Computed values

Formula & Case & Theory & Remark & +3/+2 trap level above the valence band edge of amorphous InGa$_3$Zn$_2$O$_8$ [eV] \\
\hline
In_i point defect near the interface of a-Al$_2$O$_3$ on a-InGa$_3$Zn$_2$O$_8$ & 1.7 Å into amorphous InGa$_3$Zn$_2$O$_8$ from interface 1, bonded to 5 O at charge +3 and to 3 O + 1 Zn at charge +1 & TASK & one site in one model; one charge is only metastable; the glass itself may hold the carrier; includes a wider rearrangement of the stack; not converged with the cell's size; the same calculation in HSE06 missed its lab check & 3.23 \\